Computed values

formula	symmetry	system	functional	result
zincblende BrCu (110) surface	-	thickness t = 6.1 Å	MACE-MPA-0 (machine-learned potential)	γ_surf -0.02 J/m^2
Si3CGe2	P3m1	N substituting for C, under +2.25% of biaxial strain in the (0001) plane (on the ordered crystal's own axes), 1 in 4	GFN1-xTB (tight binding)	DOS near E_F (about ±0.4 eV) 0.155 states/eV per atom